Task: estimate the MS-B86bl result for PdPtNi6B4 (Amm2, #38) (remark: doubtful: it includes the strain energy of another functional's geometry).
Answer: mixing energy relative to PdNi3B2 and PtNi3B2 in the Fmm2 structure -0.667 meV atom⁻¹